{"compound": "Ir(111) (clean)", "system": "band of the C-C stretch of CH bonded to two C and Ir (mixed with the bend of CH bonded to two C and Ir; the highest in wavenumber of 3 such; one mode per cell) at the reacting site after the step RuCp2 → Ru(C5H5)* + C5H5*, lateral cell size 1.0 nm²", "method": "PBEsol", "remark": "such values missed their lab check in r2SCAN+rVV10; the product may have lower forms", "harmonic wavenumber [cm-1]": 1280}
{"compound": "Al_Zr–V_O complex at the 180° (010) domain wall in orthorhombic Pca2_1 ZrO2", "system": "Pbca-type DW (tetragonal-mode reversal, no polar-layer shift), charge state +1, complex at (0, 0, 0) and (-0.25, -0.25, -0.25) of the nonpolar parent, 3-coordinate O site, 54 Å² of DW per complex, DW migration with O crossing the cation plane", "method": "LDA on r²SCAN+rVV10 geometries", "remark": "not checked against measurements; the defect partly reverses its neighbours; the defect changes its form as the wall passes; a layer can be half reversed, so the wall's places are only nominal; a lower form, in which an atom hops or much of the host moves, isn't counted; uncorrected for its images' field, which can attract the wall", "barrier for the wall to step through the defect (easier direction) [eV]": 0.615, "barrier for the wall to step through the defect (harder direction) [eV]": 0.732, "highest overall climb for the wall to pass the defect (easier direction) [eV]": 0.949, "highest overall climb for the wall to pass the defect (harder direction) [eV]": 1.278}